silicon(IV) oxide (SiO2), O recoil, alpha-quartz lattice, 180-atom simulation box at 0 K, single 13.1 eV recoil event along [-0.78 1 -0.22 -0.16] from a site 2-fold coordinated by Si, 89° off head-on with a bonded neighbor, O atom 3.5 Å along and 0.8 Å off the launch line | PBEsol on r²SCAN geometries (remark: not checked against measurements) | excess potential energy ΔE_pot over the pristine lattice at the trajectory's highest-energy snapshot 10.19 eV
HfAl2O5 glass, reaction Al-O + HF → Al-F + H-O of one molecule with one Al-O bond, attack at the Al of one AlO6 unit, 1.84 Å bond taken as typical, leaving O shared by 3 Al at 98° and 105° to this bond | r²SCAN+rVV10 (remark: this method missed its lab check on reaction energies; a learned potential made the glass; other bonds change too; the search is unsure in glasses with a metal; the molecule splits at another bond first; the attacked bond doesn't fully break) | reaction energy relative to the gas-phase molecule and the pristine glass (negative = exothermic) -0.32 eV